Calculated properties

Ti₄C₃O (Cmmm), boron substitutional on carbon (B_C) (site 2 of 2), 1 out of 12
functional: r2SCAN+SOC
remark: doubtful: it includes the strain energy of another functional's geometry
energy of substitution: 1.0 eV

Ti₂PtPdGa₂ (P-6m2), aluminum substitutional on gallium (Al_Ga) (next to 3 Pd, 2 Pt and 6 Ti), 1 out of 12
functional: DFT-PBEsol
energy of substitution: -0.1 eV

ordered Ta₀.₅Nb₀.₅MoS₄ (Pmm2), iron substitutional on niobium (Fe_Nb), 1 out of 4
functional: MACE-MPA-0 (machine-learned potential)
remark: doubtful: it includes the strain energy of another functional's geometry
energy of substitution: 2.1 eV

HfSnTe₄ (P3m1), indium substitutional on tin (In_Sn), 1 out of 4
functional: r2SCAN+rVV10
remark: doubtful: it includes the strain energy of another functional's geometry
energy of substitution: -0.2 eV

CsLaSTe (R3m), yttrium substitutional on lanthanum (Y_La), 1 out of 13
functional: PET-MAD-S 1.6 (machine-learned potential)
energy of substitution: 0.5 eV

V₃AsN (Cmcm), oxygen substitutional on nitrogen (O_N), 1 out of 6
functional: mBEEF
remark: doubtful: it includes the strain energy of another functional's geometry
energy of substitution: -1.0 eV

SrCuSi₃ (I4mm), arsenic substitutional on silicon (As_Si) (5-fold site), 1 out of 27
functional: vdW-DF2
energy of substitution: -0.2 eV

Sc₂Ir₃Rh₃B₄ (P2/m), gold substitutional on rhodium (Au_Rh) (site 1 of 3), 1 out of 6
functional: MACE-MPA-0 (machine-learned potential)
energy of substitution: 1.7 eV